Calculations on H2 adsorbed on amorphous HfO2 with 6.7 OH per nm², carrying the product of O-H* + MoOF4 → O-MoOF3* + HF (1.19 nm² cell) with transition-state theory on HSE06-D3(BJ)//r2SCAN+rVV10 (remark: not checked against measurements; one patch of a glass that a learned potential made; the precursor's own reaction is doubtful) yield a log10 of the rate constant of molecular desorption in s⁻¹ (150 °C) of 12.8, a log10 of the rate constant of molecular desorption in s⁻¹ (250 °C) of 12.9, a log10 of the rate constant of molecular desorption in s⁻¹ (350 °C) of 12.9 and a log10 of the rate constant of molecular desorption in s⁻¹ (450 °C) of 12.9.

With rev-vdW-DF2//r2SCAN+rVV10, we obtain for the reaction HfCp(NMe2)3 → Hf(C5H5)(NMe2)2* + NMe2* (HfCp(NMe2)3 = (cyclopentadienyl)tris(dimethylamido)hafnium) at a full inhibitor layer of octylphosphonic acid (bound by OctPO3H2 → PC8H18O3* + ½ H2; 5.7 per nm²) on bare Ru(0001) (1.57 nm² cell) (remark: not checked against measurements; a surface atom is drawn up, over an unknown barrier; from a constrained structure, not a true saddle) a transition-state energy (relative to the separated reactants) of 10.02 eV, an activation barrier (from the adsorbed state) of 10.46 eV and a shift of the transition-state energy by the inhibitor (inhibited less uninhibited surface, each at its best site) of 11.80 eV.

Calculations on Mo(CO)6 adsorbed on a full inhibitor layer of octylphosphonic acid (bound by OctPO3H2 + OH* → PC8H18O3* + H2O; 4.1 per nm²) on a-SiO2 (4.1 OH/nm²) (cell footprint 1.45 nm²) with transition-state theory on HSE06-D3(BJ)//r2SCAN+rVV10 (remark: not checked against measurements; one patch of a glass that a learned potential made; the slab has a lower form; with estimated vibrations) yield a Arrhenius activation energy of molecular desorption (250 °C) of 0.41 eV, a log10 of the rate constant of molecular desorption in s⁻¹ (150 °C) of 11.5, a log10 of the rate constant of molecular desorption in s⁻¹ (250 °C) of 12.5 and a log10 of the rate constant of molecular desorption in s⁻¹ (350 °C) of 13.1.

With transition-state theory on optB88-vdW//r2SCAN+rVV10, we obtain for (ethylcyclopentadienyl)(pyrrolyl)ruthenium adsorbed on a full inhibitor layer of acetic acid (bound by AcOH → C2H3O2* + ½ H2; 5.6 per nm²) on bare TiN(100) surface (cell footprint 1.78 nm²) (remark: not checked against measurements; its electronic state is in doubt; with estimated vibrations) a log10 of the rate constant of molecular desorption in s⁻¹ (150 °C) of 10.6, a log10 of the rate constant of molecular desorption in s⁻¹ (250 °C) of 12.0 and a log10 of the rate constant of molecular desorption in s⁻¹ (350 °C) of 13.0.

Calculations on tetrakis(dimethylamido)hafnium adsorbed on a full inhibitor layer of octylphosphonic acid (bound by OctPO3H2 → PC8H18O3* + ½ H2; 5.4 per nm²), less one molecule per cell, on clean W(110) surface (cell footprint 1.48 nm²) with optB88-vdW//r2SCAN+rVV10 (remark: not checked against measurements; the reference layer relaxed to a lower form) yield a molecular adsorption energy (negative if bound) of -0.74 eV.

With transition-state theory on r2SCAN+rVV10, we obtain for the reaction Ru(tmm)(CO)3 → Ru(tmm)(CO)2* + CO* (Ru(tmm)(CO)3 = tricarbonyl(trimethylenemethane)ruthenium) at a full inhibitor layer of butanoic acid (bound by nPrCOOH → C4H7O2* + ½ H2; 6.1 per nm²) on clean Cu(111) surface (10 Pa gas pressure, 1.48 nm² cell) (remark: not checked against measurements; a higher saddle may lie on the way; a surface atom is drawn up, over an unknown barrier; an unconfirmed saddle; the inhibitors move aside, over an unknown barrier; with estimated vibrations) a log10 of the prefactor of the reaction from the adsorbed state in s⁻¹ (250 °C) of 12.6 and a log10 of the rate constant of the reaction from the adsorbed state in s⁻¹ (250 °C) of -16.8.